Crystal; Space group; Case; Method; Remark; Result; measured
K3B2Ta2NbO12; Amm2; neutral B interstitial, 40-atom cell; GGA-PBEsol; -; "calculated widest gap in the density of states around EF 2.030 eV; calculated highest occupied to lowest unoccupied eigenvalue gap 0.000 eV"; -
6H-SiC; P63mc; B substituting for C (site 1 of 3), 16.7% B; r2SCAN meta-GGA; -; calculated highest occupied to lowest unoccupied eigenvalue gap 0.000 eV; -
Zn4TeS3; P-43m; -; GGA-PBEsol; -; volume per atom 21.3 Å³/atom; -
GeSi2O6; No. 5; -; GGA-PBE; -; "unit-cell parameter a 8.807 angstrom; unit-cell parameter b 5.005 angstrom; lattice constant c 5.576 angstrom"; -
TiTaAl4(010) surface; No. 38; 7.9 Å film; GGA-PBE; -; surface formation energy 1.77 J m⁻²; -
B2 CoAl; Pm-3m; (110) surface, 10.1 Å film; MEAM (force field); -; surface formation energy 1.77 J m⁻²; -
MnNiAl(11-20) surface; No. 194; 8.3 Å film; DFT-LDA; -; magnetic moment 1.09 μB per atom; -
1T-CrTe2; -; isolated sheet, 1 layer; RPBE; -; magnetic moment 0.80 μB per atom; -
ordered Bi2Se1.5S1.5; No. 10; -; GW (G0W0@PBE); -; calculated energy band gap 0.59 eV; -
ordered Al0.5Ga0.5P0.75As0.25; No. 8; -; GGA-PBEsol; -; "mean nearest-neighbour (NN) distance of gallium for a coordination number of 4 2.376 angstrom; mean nearest-neighbour (NN) distance of aluminum for a coordination number of 4 2.393 angstrom"; -
Ta2O5; Cmmm; (110) surface, 7.3 Å film; DFT-LDA; -; "average nearest-neighbor distance 1.884 angstrom; height difference between the highest and lowest nuclei in the film 5.901 angstrom; minimum nearest-neighbour distance 1.833 angstrom"; -
T′-La2CuO4(100) surface; No. 139; 10.0 Å film; PBEsol+D3(BJ); -; E_vac − EF 4.39 eV; -
Si4H; -; sheet, with Br for the outermost H; GGA-PBE; -; IP 5.31 eV; -
Li2ZrTeO6; R3; Pb substituting for Li (site 2 of 2), 25% Pb; WC; doubtful; "total magnetic moment per cell 0.139 μ_B; maximum local spin moment 0.018 μ_B"; -
Ti6BSi2; No. 189; -; GGA-PBE; -; electronic density of states near the Fermi level (within about 0.4 eV) 0.696 states/eV per atom; -
Zr3Ru3VSi2; P-62m; -; GGA-PBE; -; formation energy -0.72 eV per atom; -
bcc Nb(311) surface; -; 5.5 Å film; GGA-PBEsol; -; electronic density of states near the Fermi level (within about 0.2 eV) 1.455 states/eV per atom; -
rock-salt SnAs; Fm-3m; -; PET-OMAD-S (machine-learned potential); -; "arithmetic mean of the Voigt and Reuss shear moduli 29.37 GPa; VRH-averaged elastic modulus E 77.20 GPa; elastic stiffness c11 134.7 GPa; elastic stiffness c12 36.55 GPa; elastic stiffness c44 20.56 GPa; polycrystalline Poisson's ratio ν (Hill average) 0.314"; -
wurtzite ZnS; P63mc; (10-10) surface, 6.6 Å film; HSE06@PBE; -; IP 6.78 eV; ZnS (phase not stated): ionisation energy 7.5 eV
Zn2SSe; R3m; Bi substituting for Se, 14.3% Bi; vdW-DF2; doubtful: the moment doesn't fit the electron count, so bands are partly filled on this k-mesh; "total magnetic moment per cell 0.757 μ_B; maximum local spin moment 0.277 μ_B"; -
TaSiC2; No. 156; vanadium-for-Ta substitution (site 1 of 3), 16.7% V; GGA-PBE; -; electronic density of states near the Fermi level (within about 0.4 eV) 0.327 states/eV per atom; -
ordered Ga0.5Al0.5N(010) surface; No. 26; 10.9 Å film; GGA-PBEsol; -; E_vac − E_CBM 3.60 eV; -
VCrBr5Cl; -; isolated sheet; GGA-PBEsol; -; magnetic moment 0.62 μB per atom; -
NaTaO3; No. 161; -; DFT-LDA; doubtful; calculated energy band gap 2.84 eV; NaTaO3 (perovskite): band gap 4.0 eV (undoped photocatalyst)